compound, symmetry, system, theory, remark, result
β-Si3N4(0001) with 6.0 NH2 and 6.0 NH per nm², -, "reaction N-H* + ScCp3 → N-Sc(C5H5)2* + CpH (first ligand exchange), 1.50 nm² cell", RPBE//r2SCAN+rVV10, not checked against measurements; a ligand has slipped in that state, initial-state adsorption energy ΔE_ads (negative if energetically favourable) 0.96 eV
α-cristobalite SiO2(101) with 4.9 single silanols per nm², -, "O atom (in C10H24N3O3W; bonded to O and C) of the adsorbed product of the step O-W(NtBu)2(NMe2)* + O3 → O-W(NtBu)2(NMeCH2-OOOH)* (earlier: W(NtBu)2(NMe2)2 binds at O-H and loses NMe2 as HNMe2), coverage 0.61 per nm²", r2SCAN ΔSCF on r2SCAN+rVV10 geometries, "its lab check passed, but had no case like this; the product may have lower forms; less sure, as electrons probably drifted into a level that the hole pulls down", "O 1s core-level binding energy (CLBE, from the surface's pre-adsorption vacuum level, aligned to one measured peak) 539.35 eV; O 1s binding energy shift relative to the substrate peak 1.38 eV; final-state relaxation term in BE(O 1s) − BE(substrate O 1s) -0.64 eV"
W, Im-3m, "random distribution of Ru on the W sublattice, concentration of 6.0 per 100 host sites", LDA on PBEsol geometries, -, N(EF) 0.66 states/(eV atom)
wurtzite-type CaO supercell (16 f.u.) with 8 Zn substituting for Ca, -, "one quasirandom arrangement, vanishing stress tensor, sp. gr. P1", r2SCAN+rVV10, not checked against measurements; the wurtzite cell's phonons weren't tested, smallest unit-cell parameter 3.524 angstrom; second-largest lattice parameter 3.549 angstrom; largest lattice constant 5.183 angstrom; V/f.u. 28.04 Å^3; maximum atomic displacement from ideal positions 1.26 angstrom
substitutional chlorine impurity (Cl_O) in amorphous In-Ga-Zn-O of composition In:Ga:Zn = 1:4:1, -, -, HSE06 (relaxed in HSE06), "a learned potential made the glass; not checked against measurements; the sites that gave a value needn't be typical; some of the neutral vacancies are shallow in r2SCAN, and may ionise in a larger cell", "standard deviation over sites of the Fermi level, counted upwards from the conduction band minimum, at which the ion takes two electrons and parts into a neutral O vacancy and a distant ion (charge +1) 0.23 eV"
the aqueous cleavage of the Al-N bond of AlF2(H2O)-NHAl(OH)2(H2O) (a cluster model of AlN) by water, -, "3 further explicit waters, in pure water, hydrolysis", LC-ωPBE-D3(BJ)/SMD//B3LYP-D4, "this method missed its lab check; the change with temperature is unreliable; the metal has fewer neighbors than in many solids, so may react far more easily than its film; the metal may hold too few waters; ωB97M-V's barriers on metals are below measured ones; forms with a further bridge, which can be much lower, were left out", log10 of the pseudo-first-order Eyring rate constant per bond in s⁻¹ at 80 °C in pure water 3.7; log10 of the pseudo-first-order Eyring rate constant per bond in s⁻¹ at 160 °C in pure water 4.7
Nb_4 cluster on hydroxylated α-Al2O3(0001) with 15.3 bridging OH groups per nm², -, most favorable stacked or standing-up configuration, r2SCAN+rVV10, -, "r_min(Nb-Nb) within the cluster 2.26 angstrom; closest contact with a surface O atom 2.22 angstrom; net Bader charge of the cluster 0.27 e; cluster net spin magnetic moment from Hirshfeld analysis 0.1 μ_B; E_adh, frozen free-cluster reference (positive = bound) 2.86 eV"
single P atom adsorbed on Au(100), -, -, r2SCAN+rVV10, -, "distance to the closest Au atom at the energetically most favorable site 2.43 angstrom; adsorption height at the most stable site, measured from the clean surface's topmost atom 1.22 angstrom; Bader charge at the preferred adsorption site 0.11 e; absolute value of the Hirshfeld-projected spin moment on the adatom, most stable site 0.00 μ_B"
amorphous ternary oxide containing gallium and zinc in a mole ratio of 2 to 1, -, "Ga atom (bonded to 4 O; 2.94 Å from the defect) at interstitial H (charge -1; as a hydroxyl; nearest metals Ga at 2.4 Å, Zn at 2.5 Å, Zn at 2.6 Å, Zn at 2.6 Å and Ga at 2.7 Å)", r2SCAN, "not checked against measurements; a learned potential made the glass; metals trap two of the electrons; includes a lasting rearrangement of the glass; without the cell's charged background, about 0.2 eV higher per unit of positive charge; with the core hole its sign may differ", Ga 1s XPS binding energy shift (initial-state approximation) referenced to the mean of all Ga sites in the defect-free film 0.07 eV; initial-state ΔBE(Ga 1s) vs. the same atom without the defect 0.46 eV
alpha-GaN, -, "B_Ga-F_N complex, charge +1, spin 1/2, about C1 symmetry, nucleus: N with 4 Ga at 1.93 to 1.96 Å, 1.96 Å from the atom with the most spin", r2SCAN on HSE06 geometries, this charge is never the stable one; in a test radical the isotropic part was over 25% off the all-electron value, ¹⁴N isotropic hyperfine coupling constant 41.4 MHz; nitrogen-14 anisotropic hyperfine parameter (A∥ − a)/2 3.21 MHz
clean GaAs (110) facet, -, "reaction Ga(CH3)3(g) → Ga(CH3)2* + CH3* (dissociative adsorption; Ga(CH3)2 goes to the N atom and CH3 to the Ga atom) at two bonded surface atoms (bare Ga and bare N), slab model with a 1.35 nm² lateral cell", rev-vdW-DF2//r2SCAN+rVV10, not checked against measurements; the adsorbed state is at another site, binding energy before reaction (negative if bound) -0.75 eV
decomposition CH3OH* → CH3* + OH* at 1.9 (Cp) nm⁻² precoverage on Rh(111), -, slab area 1.57 × 10⁻¹⁴ cm² per cell, optB88-vdW//rev-vdW-DF2, "the same calculation in rev-vdW-DF2 missed its lab check on clean surfaces' barriers; a lower path, on which other bonds change too, may exist", "ETS − EIS, with the adsorbed reactant as initial state 1.99 eV; activation barrier for the back reaction starting from separately adsorbed products 2.19 eV; Ea,app (from the gas-phase reactant) 1.37 eV"
interstitial oxygen impurity just beneath the (10-11) face of ruthenium, -, "O coverage 10.6 atoms/nm² (7 per cell), most weakly bound atom at its most stable site 2.15–4.3 Å below the surface, the rest staying adsorbed", BEEF-vdW on rescaled rev-vdW-DF2 geometries, the same calculation in rev-vdW-DF2 missed its lab check on pure metals, E_rel with respect to O_ads 2.75 eV
an O vacancy in amorphous In-Sc oxide (In:Sc = 5:1), -, mean over sites, DD-PBE0 + transition-state theory with r2SCAN prefactors, a learned potential made the glass; not checked against measurements, "log10 k_hop(100 °C) in s⁻¹, minimum-Em vacancy jump, vacancy charge +2 4.7; log10 k_hop(250 °C) in s⁻¹, minimum-Em vacancy jump, vacancy charge +2 7.1; log10 k_hop(400 °C) in s⁻¹, minimum-Em vacancy jump, vacancy charge +2 8.4"
amorphous ternary oxide containing indium and gallium in a mole ratio of 2 to 1, -, "O atom (neighbours Ga at 1.88 Å (which has 4 O), In at 2.06 Å (4 O), In at 2.08 Å (5 O); 2.71 Å from the defect) at an O vacancy holding one H (charge +1; as H on metal; the missing O was bonded to 4 In; nearest metals In at 2.2 Å, In at 2.2 Å, In at 2.5 Å, In at 2.6 Å and Ga at 3.6 Å)", HSE06 ΔSCF on r2SCAN geometries, "not checked against measurements; a learned potential made the glass; without the cell's charged background, about 0.2 eV higher per unit of positive charge", O 1s binding energy relative to the average for oxygen in the defect-free film 0.26 eV
4H-SiC, -, "W_C, 4H, C(h) site, q = +2, W off-site in an interstitial-vacancy-like geometry, no phonon-carrier scattering, n_def = 1e20 cm⁻³, isotropic average", PBEsol (partly with r2SCAN force constants) + T-matrix and Boltzmann transport, "the same calculation in r2SCAN missed its lab check on dopants that give free carriers; the defect's scattering is probably a little low; from a small supercell, whose images affect the defect strongly", lattice thermal conductivity κL at 300 K including only the force-constant perturbation of the defect 136 W/m-K
gas-phase conversion of SnClI to SnI2 via protonolysis by HI with release of HCl, -, -, transition-state theory with Eckart tunneling on ωB97M-V//ωB97X-D3(BJ), "this method missed its lab check on rates; overstated, as the saddle lies below the reactants", log10 of the reaction efficiency k/k_coll at 100 °C in the high-pressure limit -3.8; log10 of the reaction efficiency k/k_coll at 200 °C in the high-pressure limit -3.9; log10 of the reaction efficiency k/k_coll at 300 °C in the high-pressure limit -3.9; log10 of the reaction efficiency k/k_coll at 400 °C in the high-pressure limit -3.9
free-standing (101) slab of tetragonal (P42/nmc) ZrO2 with 6 cation layers, -, "indexed on a 3.6 × 3.6 × 5.2 Å cell, with 2 H2O taken up on each face, doped with 1 Si for Zr per 45 Å² cell, dopants in the middle layers", r2SCAN+rVV10, not checked against measurements; sensitive to the arrangement of H, size of the change in the vacuum-level discontinuity caused by doping 0.00 eV
protolysis reaction HfF4(g) + CH3CH(CH3)OH(g) → Hf(CH3CH(CH3)O)F3(g) + HF(g), -, -, CCSD(T)//ωB97X-D3(BJ), the same calculation in ωB97M-V missed its lab check on transition metals' reaction enthalpies, ΔH_rxn at 298 K 20.3 kJ mol⁻¹
zinc-blende InSb, -, Gd_In, HSE06, this method missed its lab check, sole stable charge state 0.00 e
amorphous ternary oxide containing indium and zinc in a mole ratio of 5 to 1, -, "In atom (bonded to 6 O at 2.12 to 2.32 Å), pristine structure from quench run 5", LAK on r2SCAN geometries, "such values missed their lab check, which had only other elements; a learned potential made the glass", QCC C_Q for In-115 -144 MHz
interstitial H near the interface of ZrO2/SiO2 on Si(001), -, "1.4 Å into the amorphous ZrO2 from interface 3, the second interface of SiO2 with ZrO2, bonded to 1 O at charge +1, bonded to 2 Zr at charge -1", r2SCAN, one site in one model; not converged with the cell's size; the same calculation in HSE06 missed its lab check, (+1/-1) charge transition level above the Si VBM 0.27 eV
cassiterite (SnO2), -, "Sb_Sn-V_Sn complex, charge -2, spin 1/2, about C1 symmetry, nucleus: Sn with 6 O at 2.02 to 2.08 Å, 2.06 Å from the atom with the most spin", HSE06, not fully relaxed; the isotropic part lacks core polarization, Fermi contact term of the ¹¹⁹Sn hyperfine interaction 246 MHz; anisotropic ¹¹⁹Sn hyperfine coupling constant b (A∥ = a + 2b) 5.32 MHz
diffusion of the N vacancy along the Σ5 (210)[001] symmetric tilt grain boundary in rock-salt TiN, -, -, PBEsol, not checked against measurements, segregation energy relative to the same defect in bulk TiN (negative = favourable) -0.01 eV
GaAl3P4, P-43m, "interstitial Cu, an ordered alloy, with the pure elements as reservoirs", r2SCAN with HSE06 band edges, a lower state may be missing; not checked against measurements, formation energy (EF = Eg/2) 1.12 eV; preferred defect charge q with the electron chemical potential at mid-gap 1 e
amorphous ternary oxide containing indium and zinc in a mole ratio of 2 to 1, -, "In atom (bonded to 5 O; 2.70 Å from the defect) at interstitial H (charge +1; as a hydroxyl; nearest metals In at 2.6 Å, In at 2.7 Å, In at 2.7 Å, Zn at 2.8 Å and In at 2.9 Å)", r2SCAN, "not checked against measurements; a learned potential made the glass; includes a lasting rearrangement of the glass; without the cell's charged background, about 0.2 eV higher per unit of positive charge; with the core hole its sign may differ", In 1s XPS binding energy shift (initial-state approximation) referenced to the mean of all In sites in the defect-free film 0.20 eV; initial-state ΔBE(In 1s) vs. the same atom without the defect 0.02 eV
SiH3Cl* dissociation into SiH2Cl* and H* on Si-terminated NbSi2(10-12) with 6.5 preadsorbed Br atoms per nm², -, slab area 1.53 × 10⁻¹⁴ cm² per cell, r2SCAN+rVV10//rev-vdW-DF2, "the same calculation in rev-vdW-DF2 missed its lab check on clean surfaces' barriers; the surface itself rearranges; the layer rearranges into a higher form than its reference, and a lower one may exist; getting through the layer probably has a higher barrier", "ETS − EIS, with the adsorbed reactant as initial state 0.88 eV; activation barrier for the back reaction starting from separately adsorbed products 0.84 eV; Ea,app (from the gas-phase reactant) 0.57 eV"
an adatom of Re on free-standing monolayer 2H-MoS2, -, -, HSE06, "the same atoms are lower as another defect; such sites, shapes and spins missed their lab check", "dNN(Re–Mo), q = -1 2.19 angstrom; Bader charge of Re for the defect in charge state -1 0.58 e"
gas-phase insertion NbH3Cp2 + SiF2 → NbH2(SiHF2)Cp2, -, -, ωB97X-D3(BJ), -, "Δ‡S at 298 K and 1 bar (singlet PES, referenced to separated reactants) -171.1 J/(mol K); change in zero-point energy on going from the free reactants to the singlet transition state 6.2 kJ mol⁻¹"
h-BN, P6_3/mmc, "Mg_B-H_i complex, at the measured lattice, charge -1, spin 1/2, about Cs symmetry, nucleus: N with 3 B at 1.45 to 1.51 Å and 1 Mg at 2.25 Å, 1.51 Å from the atom with the most spin", r2SCAN on HSE06 geometries, "this charge is never the stable one; the sign means little, as η is near 1", ¹⁴N NQCC -0.55 MHz
amorphous oxide with a metal composition of In:Ga:Zn = 3:1:1, -, "H atom (neighbours In at 1.71 Å (which has 3 O); nearest O at 2.35 and 2.47 Å) at an O vacancy holding one H (charge -1; as H on metal; the missing O was bonded to 3 In and 1 Ga; nearest metals Ga at 1.6 Å, In at 1.8 Å, In at 2.3 Å, In at 2.7 Å and In at 3.4 Å)", HSE06 on r2SCAN geometries, "such values missed their lab check, which had only other elements; a learned potential made the glass; metals trap two of the electrons, and in HSE06 such forms are almost never as stable as charge +1", C_Q(²H) 0.068 MHz; EFG asymmetry parameter η 0.09
TaN (tantalum nitride), P-6m2, "vacancy-mediated migration of bismuth, N sublattice, paired with V_N, rich limits at the elemental references or the onset of spontaneous vacancy formation, other compounds not considered", r2SCAN, this method missed its lab check; a structure wasn't relaxed in its final electronic state; diffusion in real samples may be far faster, "activation energy of diffusion with equilibrium vacancies, Ta-rich 6.65 eV; activation energy of diffusion with equilibrium vacancies, N-rich 9.30 eV"